Within B3LYP-D4/C-PCM, TS2 (Ge–Si hydrolysis assisted by NH3, SiGe model cluster GeH(SiH3)2-SiH3, aqueous phase) (3 further explicit waters, etchant at 1 mol/L, direct path with no adduct; at this point: H transfer) is found to have a Ge-Si distance (bond to the leaving group) of 4.101 Å and a magnitude of the imaginary frequency of 1158 cm-1.